Calculated properties

compound & case & method & remark & ALD window lower temperature limit, 50–400 °C scan [°C] \\
\hline
deposition of rhodium on Rh(211) by thermal ALD cycles of Rh(CF3COCHCOCF3)(CO)$_{2}$/N$_{2}$H$_{4}$ & doses: 10 Pa for 2 s then 100 Pa for 10 s, with 5 s purges, hfac: hexafluoroacetylacetonate & a mean-field microkinetic model on rev-vdW-DF2 (worse than guessing on published processes) & this model missed its lab check; every site acts as a step edge in the model; the precursor already loosens a ligand as it lands; the model has no sink for the precursor's carbon, so any that stays limits growth; the precursor may go on decomposing, so the real window may end far lower; the film may be impure; the window has gaps & 250 \\
thermal ALD of ruthenium on Ru(10$\bar{1}$1) with ruthenocene as the precursor and O$_{3}$ as the co-reactant & doses: 10 Pa for 2 s then 100 Pa for 10 s, with 5 s purges & a mean-field microkinetic model on optB88-vdW//rev-vdW-DF2 (worse than guessing on published processes) & this model missed its lab check; the model has no sink for the precursor's carbon, so any that stays limits growth; saturation is unsure, as dense layers rebuild the surface; the window has gaps & 200 \\